DFT results

formula	symmetry	system	theory	result
Cu overlayer on Rh(111) at a temperature of 100 °C and a pressure of 10000 Pa	-	-	PBE	lowest exchange energy with the second layer 0.37 eV; barrier of O + H 1.14 eV; log10 of the cleaning time in seconds 1.48
PtY2Lu	P21/c	H(i) defect	DFT-r2SCAN	binding energy of one added H atom 1.01 eV; volume that one added H atom takes up 2.2 Å³; change of the cell's net moment with one H atom added -0.78 μB
GaP with 1×10¹³ cm⁻³ Mg at +0.44% strain	-	-	effective-mass theory with HSE06 parameters	rms radius 2.49 nm
Rb2LiAsO4	Cmc21	-	DFT-r2SCAN	formation energy -1.94 eV/atom
B2 CsH	-	-	DFT-r2SCAN	electronic permittivity by r2SCAN 3.36
BiY3O4I4	Pmm2	-	DFT-PBEsol	calculated least direct gap 3.00 eV
Al2Pt2La	P4/nmm	-	DFT-r2SCAN	density 9.93 g/cm³; energy above competing phases 13 meV/atom; cohesive energy 5.69 eV/atom; states at Fermi level 0.75 per eV per atom
TlTh2C2Te2	C2/m	-	DFT-r2SCAN	density 8.49 g/cm³; energy above competing phases 25 meV/atom; cohesive energy 5.65 eV/atom; states at Fermi level 0.22 per eV per atom